Computed values

Task: estimate the r²SCAN+U result for the (001) surface plane of wolframite-type manganese(II) molybdate (O termination above O and MnMo, from the bulk band edges).
Answer: ionization potential 6.81 eV

Task: estimate the DFT-HSE06 result for the (100) surface plane of lead zirconate titanate 50/50 (space group I4mm) (2 O termination above Pb$_2$ZrTiO$_2$, from the bulk band edges).
Answer: ionization potential 5.27 eV